Computed values

## InGaZnO4 [P2/m], Mn_{Ga}, Ga and Zn ordered in rows, charge 0, spin 2, about Cs symmetry, nucleus: Ga with 5 O at 1.90 to 2.08 Å, 3.03 Å from the atom with the most spin
HSE06 results
remark: the isotropic part lacks core polarization
⁶⁹Ga principal hyperfine coupling constant (smallest in magnitude): 14.6 MHz
intermediate-magnitude principal value of the ⁶⁹Ga hyperfine tensor: 14.7 MHz
largest-magnitude principal value of the ⁶⁹Ga hyperfine tensor: 17.6 MHz

## beta-Ga2O3 [C2/m], interstitial O, charge +1, spin 1/2, about C1 symmetry, nucleus: Ga with 6 O at 1.92 to 2.06 Å, 2.94 Å from the atom with the most spin
HSE06 results
remark: the isotropic part lacks core polarization
⁶⁹Ga principal hyperfine coupling constant (smallest in magnitude): -19.0 MHz
intermediate-magnitude principal value of the ⁶⁹Ga hyperfine tensor: -19.2 MHz
largest-magnitude principal value of the ⁶⁹Ga hyperfine tensor: -19.4 MHz

## GaN, Fe_{i}, charge +1, spin 3/2, about C3v symmetry, nucleus: Ga with 4 N at 1.94 to 1.95 Å, 4.04 Å from the atom with the most spin, mean of 3 alike
HSE06 results
remark: the isotropic part lacks core polarization
⁶⁹Ga principal hyperfine coupling constant (smallest in magnitude): 28.7 MHz
intermediate-magnitude principal value of the ⁶⁹Ga hyperfine tensor: 28.8 MHz
largest-magnitude principal value of the ⁶⁹Ga hyperfine tensor: 33.2 MHz

## GaAs, Va_{Ga}, charge -2, spin 1/2, about C3v symmetry, nucleus: Ga with 4 As at 2.45 to 2.48 Å, 2.45 Å from the atom with the most spin, mean of 3 alike
HSE06 results
remark: sensitive to the k-mesh; the isotropic part lacks core polarization
⁶⁹Ga principal hyperfine coupling constant (smallest in magnitude): -30.0 MHz
intermediate-magnitude principal value of the ⁶⁹Ga hyperfine tensor: -42.1 MHz
largest-magnitude principal value of the ⁶⁹Ga hyperfine tensor: -45.8 MHz